formula  symmetry  case  method  remark  result
GaN with dual cation substitution by Ca (16.7%) and Ti (16.7%) in the layered-hexagonal (h-BN-type) phase, layers held planar  -  stress-free, one quasi-random Ga32Ca8Ti8N48 cell  r2SCAN+rVV10  -  effective coordination number of Ga 3.8; mean bond length of Ga 1.984 Å; effective coordination number of Ca 4.8; mean bond length of Ca 2.277 Å; effective coordination number of Ti 4.1; mean bond length of Ti 1.976 Å
gas-phase dissociative electron attachment e⁻ + SnH3(NHMe) → SnH3 + NHMe⁻  -  -  CCSD(T)//ωB97X-D3(BJ)  not checked against measurements  thermochemical threshold energy at 0 K 2.42 eV
cyclo[CCCHCHCH] adsorbed on Mo/N-terminated β-Mo2N(001)  -  -  rev-vdW-DF2  this method missed its lab check  formation energy (against CH4(g) and H2(g)) 4.53 eV
low-density non-crystalline InGaZnO4 (mass density 5.53 g/cm³)  -  Zn atom (neighbours O at 1.84, 1.90 and 2.02 Å; nearest metal Zn at 2.88 Å; 2.37 Å from the defect) at an O vacancy (charge +2; the missing O was bonded to 1 In, 1 Ga and 1 Zn; nearest metals Zn at 2.4 Å, In at 2.5 Å, Ga at 2.7 Å, Zn at 3.0 Å and In at 3.2 Å)  LAK on r2SCAN geometries  such values missed their lab check; a learned potential made the glass; the sign means little, as η is near 1  quadrupole coupling C_Q of ⁶⁷Zn 43.9 MHz; field-gradient asymmetry η 0.89
Cl-terminated Si0.5Ge0.5(100)-(2×1) (one Cl per dimer atom) after adsorption of 3.3 O atoms/nm²  -  reaction H2O(g) → O(surface) + H2(g), 1.23 nm² cell  HSE06//r2SCAN+rVV10  r2SCAN+rVV10 missed its lab check on metals; a rebuilt layer, which a real surface needn't reach; one random arrangement of the alloy  mean reaction energy (from zero up to this coverage) -1.00 eV
clean (110) surface of NiAl  -  C atom (bonded to 3 H and C) of intact adsorbed HNEtMe, coverage 1.08 per nm²  r2SCAN ΔSCF on r2SCAN+rVV10 geometries  not checked against measurements; the hole is probably overscreened in this small cell; a charge-transfer final state, so the main line may lie higher  core-level C 1s binding-energy shift (relative to C bonded to 3 H and C in gaseous HNEtMe, after adding the adsorbate-free surface's work function) 0.29 eV; final-state (screening) part of the C 1s shift (relative to C bonded to 3 H and C in gaseous HNEtMe, after adding the adsorbate-free surface's work function) -1.33 eV
amorphous In-Ga-Zn-O (In:Ga:Zn = 3:1:2)  -  O atom (bonded to 2 In and 2 Zn; 3.27 Å from the defect) at an O vacancy (charge +2; the missing O was bonded to 1 In and 2 Zn; nearest metals Zn at 2.2 Å, In at 2.6 Å, Zn at 2.9 Å, Zn at 3.2 Å and In at 3.2 Å)  LAK on r2SCAN geometries  such values missed their lab check; a learned potential made the glass  quadrupole coupling C_Q of ¹⁷O 2.05 MHz
gaseous AlH2(OH2)  -  name: aquadihydridoaluminium  binary-encounter-Bethe (BEB) theory on Hartree-Fock orbitals with an ωB97M-V threshold  not checked against measurements  total electron-impact ionization cross section at 50 eV 7.05 Å²; total electron-impact ionization cross section at 70 eV 6.96 Å²; total electron-impact ionization cross section at 100 eV 6.43 Å²; total electron-impact ionization cross section at 200 eV 4.80 Å²; total electron-impact ionization cross section at 500 eV 2.72 Å²; total electron-impact ionization cross section at 1000 eV 1.63 Å²
gaseous SbO⁺  -  singlet, cation of: antimony monoxide  ωB97X-D3(BJ)  -  Sb-O distance 1.744 Å
aqueous conversion of [TaO(C2HO4)(C2O4)(H2O)2] (pentagonal bipyramidal, singlet, ligand bound by 4 carboxyl O, protonated at carboxyl O) to [Ta(C2O4)2(OH)(H2O)] (octahedral, singlet, ligand bound by 4 carboxyl O)  -  balanced by liquid water; ligand, in any protonation state: oxalate  PBE0-D3(BJ)/SMD//B3LYP-D4 with no outer waters  not checked against measurements  standard Gibbs energy change at 25 °C -6.8 kJ/mol
bare (0001) surface of α-Al2O3  -  O atom (bonded to C, and to Al of the surface; one of 3 alike) of intact adsorbed W(CO)6, coverage 0.73 per nm²  r2SCAN ΔSCF on r2SCAN+rVV10 geometries  its lab check passed, but had no case like this  initial-state part of the O 1s shift (relative to the substrate's own line) 5.64 eV
a (110) superlattice of rock-salt MgO and CaO  -  3 and 1 cation planes in turn, stress-free, space group Pmmm, pseudocubic axes a ≤ b  PBEsol on r2SCAN+rVV10 geometries  this method missed its lab check  optical permittivity along a 3.44; optical permittivity along b 3.44; optical permittivity along c 3.50
bare TiN(100) slab  -  tricarbonyl(2,3-dimethylbutadiene)ruthenium adsorbed on a full inhibitor layer of acetic acid (bound by AcOH → C2H3O2* + ½ H2; 5.6 per nm²), 1.78 nm² cell  r2SCAN+rVV10  its electronic state is in doubt  shortest distance from the molecule's C to an inhibitor's H 2.70 Å; height of the precursor's Ru above the undisturbed layer's top heavy atom 2.8 Å; net Bader charge of the adsorbed molecule -0.01 e
3-hexyne adsorbed on W(110), with half a layer of O in threefold hollows (2×1)  -  coverage 0.88 per nm², intact  r2SCAN+rVV10  a bond of the surface opens  net Bader charge on the adsorbate -0.99 e; work function change on adsorption -0.62 eV
orthorhombic ZrSi2  No. 63  silicon self-interstitial (Si_i)  PBEsol + defect scattering theory  not checked against measurements; another form has nearly the same energy  residual resistivity in the dilute limit (averaged over directions) 41.1 μΩ cm per at.%
amorphous In-Ga-Zn-O (In:Ga:Zn = 4:1:1)  -  Zn atom (neighbours O at 1.91, 2.00, 2.03 and 2.43 Å; H at 1.81 Å; nearest metal Ga at 2.98 Å; 1.81 Å from the defect) at interstitial H (charge 0; as H on metal; nearest metals Zn at 1.8 Å, Zn at 2.3 Å, Zn at 2.3 Å, Ga at 2.3 Å and Ga at 2.5 Å)  r²SCAN  a learned potential made the glass; the structure isn't a minimum in HSE06; this form is never the stable one in HSE06  net s spin on the atom (in its PAW sphere) 0.006 electrons; net p spin on the atom (in its PAW sphere) 0.021 electrons; net d spin on the atom (in its PAW sphere) 0.043 electrons